1. Sc4SnBi [Imma]: DFT (r2SCAN) energy of formation -0.7 eV/atom
2. (010)-oriented La₆S₂SbTe₃ surface [C2/m], 13.0 Å film: r2SCAN+SOC (remark: doubtful: it includes the strain energy of another functional's geometry) surface energy 0.9 J/m2
3. As₃CS₃Sc₈ [R3̄m], P_As, 1 in 6: vdW-DF2 (remark: doubtful: it includes the strain energy of another functional's geometry) substitution energy -0.6 eV
4. Sc6Zn2Cd3Si [Amm2]: hybrid DFT (HSE06) density of states within about 0.4 eV of the Fermi level 0.521 states/eV per atom, energy of mixing from Sc6Zn5Si and Sc6Cd5Si in the Cmmm structure 17.25 meV/atom
5. Ag₂CaZn₉ [C2/m], neutral V_Zn (site 2 of 3), 36-atom cell, from the pure elements: hybrid DFT (HSE06) (remark: doubtful: it includes the strain energy of another functional's geometry) defect formation energy 0.7 eV
6. CdCl2-type cadmium bromide, nanosheet, 5 layers: PBEsol+D3 ionization energy 7.3 eV
7. (112̄0)-oriented thallium arsenic selenide surface [R3m], 9.8 Å film: DFT (r2SCAN) surface energy 0.2 J/m2
8. CaCu₃S₃ [R3̄], Sc_Ca, 1 in 8: OFR2 (remark: doubtful: it includes the strain energy of another functional's geometry) substitution energy -0.4 eV